NbCl3 adsorbed on the Si-terminated NbSi2(10-12) surface / rev-vdW-DF2 (remark: the surface itself rearranges) / nearest-neighbour Nb_ads–Si_surf distance 2.59 Å / shortest bond from adsorbate Nb to surface Nb 2.98 Å / nearest-neighbour Cl_ads–Nb_surf distance 2.57 Å / longest intra-adsorbate Nb-Cl bond length 2.50 Å